## Sn₂SSe [Amm2, no. 38], at the lattice parameters of Pb₂SSe
r2SCAN+rVV10 results
m_e*: 0.17 m_e

## anatase-type zirconia [I4₁/amd, no. 141]
DFT-r2SCAN results
calculated energy gap: 4.48 eV
experimental value: ZrO2 (phase not stated): band gap = 5.8 eV (gate oxide)

## ScSb₃Te₆, atomically thin sheet
PET-OMAD-S (machine-learned potential) results
E_f: -0.37 eV per atom

## La2Co2I [P-6m2]
LAK results
calculated energy gap: 0.00 eV